First-principles data

perovskite MgGeO3 (-0.5% biaxial strain in the (001) plane) was studied in PBEsol, where its longest distance from Mg to its first shell of neighbours equals 2.094 Å and its strain normal to the (001) plane equals 0.342 %. cubic Al (Fm-3m) was studied in r²SCAN+D3(BJ), where its bulk modulus equals 97 GPa. Experimentally, Al (Fm-3m) has a bulk modulus of 75.5 GPa (293 K, 99.99% purity).